Simulation summary

| Crystal | Space group | System | Functional | Result | expt. |
|---|---|---|---|---|---|
| WMoC | R3m | - | DFT-PBEsol | lattice parameter a 2.959 angstrom; c 14.50 angstrom; density 13.23 g/cm^3; nearest-neighbor distance averaged over all atoms 2.109 angstrom | - |
| Ba6Y2Co4O15 | C2 | - | PBE+U | lattice parameter a 18.36 angstrom; b 6.024 angstrom; c 8.038 angstrom; angle between the a and c axes of the conventional cell 90.90 deg | - |
| KCuVO3 | C2/c | - | PBE+U | lattice parameter a 6.078 angstrom; b 12.27 angstrom; c 5.464 angstrom; angle between the a and c axes of the conventional cell 103.4 deg | - |
| CoZnTe2 | R3m | -3% uniaxial strain along [1-100] | DFT-PBEsol | lattice parameter a 4.060 angstrom; c 20.39 angstrom; density 6.356 g/cm^3; nearest-neighbor distance averaged over all atoms 2.491 angstrom; shortest Te–X distance (X in the first shell) 2.458 angstrom; largest Te–ligand distance in the first coordination shell 2.625 angstrom | - |
| PbSnSSe | P4/mmm | - | DFT-PBE | lattice parameter a 4.277 angstrom; c 6.028 angstrom; density 6.580 g/cm^3; nearest-neighbor distance averaged over all atoms 3.014 angstrom | - |
| ordered Sn0.5Ge1.5SiN4 | Pm | (001) in-plane biaxial strain of -0.8% | DFT-PBEsol | lattice parameter a 7.880 angstrom; b 3.053 angstrom; c 8.086 angstrom; density 4.925 g/cm^3; nearest-neighbor distance averaged over all atoms 1.800 angstrom; shortest Si–X distance (X in the first shell) 1.742 angstrom | - |
| Mg2CrNO6 | Cmcm | - | PBE+U | lattice parameter a 7.881 angstrom; b 11.59 angstrom; c 5.059 angstrom | - |
| W4SSe7 | P3m1 | -1.2% biaxial strain in the (0001) plane | PBE+D3(BJ) | lattice parameter a 3.225 angstrom; c 25.54 angstrom; density 9.533 g/cm^3; nearest-neighbor distance averaged over all atoms 2.508 angstrom; shortest Se–X distance (X in the first shell) 2.526 angstrom; largest Se–ligand distance in the first coordination shell 2.533 angstrom | - |
| NiAs-type chromium antimonide | P6_3/mmc | at 10 GPa | DFT-PBEsol | lattice parameter a 3.831 angstrom; c 5.559 angstrom; density 8.167 g/cm^3; nearest-neighbor distance averaged over all atoms 2.612 angstrom; shortest Sb–X distance (X in the first shell) 2.612 angstrom; largest Sb–ligand distance in the first coordination shell 2.612 angstrom | CrSb (P63/mmc) at ambient pressure: density 7.11 g/cm³; CrSb (β hP4, P63/mmc) at ambient pressure: a = 4.14 Å |
| GaScAl2O6 | R3 | (0001) in-plane biaxial strain of -2.25% | DFT-PBEsol | lattice parameter a 4.873 angstrom; c 13.58 angstrom; density 4.720 g/cm^3; nearest-neighbor distance averaged over all atoms 1.891 angstrom; shortest Al–X distance (X in the first shell) 1.862 angstrom; largest Al–ligand distance in the first coordination shell 1.996 angstrom | - |
| Na2TiMoO6 | R3 | - | DFT-PBEsol | lattice parameter a 5.393 angstrom; c 13.40 angstrom; density 4.216 g/cm^3; nearest-neighbor distance averaged over all atoms 1.938 angstrom; shortest Na–X distance (X in the first shell) 2.397 angstrom; largest Na–ligand distance in the first coordination shell 2.538 angstrom | - |
| Al3AsSb2 | P3m1 | (11-20) in-plane biaxial strain of -1.5% | DFT-PBE | lattice parameter a 4.256 angstrom; c 10.35 angstrom; density 4.035 g/cm^3; nearest-neighbor distance averaged over all atoms 2.564 angstrom; shortest Sb–X distance (X in the first shell) 2.632 angstrom; largest Sb–ligand distance in the first coordination shell 2.664 angstrom | - |